Simulation summary

## tetragonal NbSi4C5 (I-4m2), Ge_C (site 2 of 3), substituted fraction x = 1/25
HSE results
remark: doubtful: it includes the strain energy of another functional's geometry
substitution energy E_sub: 3.84 eV

## trigonal In8Te3Se4S (P3m1), Br_Se (site 3 of 4), substituted fraction x = 1/12
DFT-LDA results
remark: doubtful: it includes the strain energy of another functional's geometry
substitution energy E_sub: 0.32 eV

## monoclinic In3Ga2Al3As8 (Cm), B_Al (site 1 of 3), substituted fraction x = 1/9
HSE results
remark: doubtful: it includes the strain energy of another functional's geometry
substitution energy E_sub: 2.11 eV

## HfZrCTe (P63mc), P substituting for Te, 1 in 8
BEEF-vdW results
remark: doubtful: it includes the strain energy of another functional's geometry
substitution energy E_sub: -0.66 eV